First-principles data

Crystal & Symmetry & System & Method & Remark & Result \\
\hline
LuMgSn2 & P4/nmm & - & HSE & - & bulk modulus 59 GPa \\
Ga3O & P6322 & - & MS0 & - & volume 15.3 Å³ per atom \\
Ruddlesden-Popper Ba$_{2}$O$_{4}$Sn & - & uniaxial strain ε = +2% along [110] & HSE & - & calculated smallest direct gap 4.696 eV; median energy of the optical transitions 10.43 eV; energy relative to the unstrained cell 2.870 meV/atom; uniaxial stress, positive in tension 3.054 GPa \\
NiO$_{6}$SSr & P312 & ε$_{biax}$ = +1% in the (0001) plane & r²SCAN & - & volume 11.6 Å³ per atom \\
CoNi$_{4}$Pd & C2/m & uniaxial strain ε = -1.5% along [100] & GGA-PBEsol & - & density of states within about 0.2 eV of the Fermi level 1.375 states/eV per atom; spin polarisation near the Fermi level -76.75 %; largest spin moment on one atom 1.819 μB; energy relative to the unstrained cell 1.411 meV/atom; uniaxial stress, positive in tension -2.483 GPa \\
In$_{2}$PbPd$_{8}$Sb$_{4}$Sn & Cmmm & - & HSEsol & - & volume 19.8 Å³ per atom \\
CrO$_{6}$Sn$_{2}$ & P4$_{2}$/mnm & - & PET-OMat-S (machine-learned potential) & - & volume 11.7 Å³ per atom \\
MoPd & Pmma & ε$_{biax}$ = +3% in the (100) plane & r²SCAN & - & longest distance from Pd to its first shell of neighbours 2.936 Å; strain normal to the (100) plane -1.923 % \\
Hg$_{2}$MgTe$_{6}$Zn$_{3}$ & Pmm2 & at a pressure of 4 GPa & HSE & - & longest distance from Te to its first shell of neighbours 2.759 Å; change in volume -7.465 % \\
CaGa$_{2}$Po$_{4}$ & I422 & - & PET-MAD-S 1.6 (machine-learned potential) & - & energy of formation -0.58 eV per atom \\
LiPd$_{2}$ & Fd$\bar{3}$m & - & SevenNet-0 (machine-learned potential) & without LO-TO splitting & top optical phonon 300 cm⁻¹ \\
Mg2CoZn3 & R-3m & - & r²SCAN+rVV10 & - & volume 14.7 Å³ per atom \\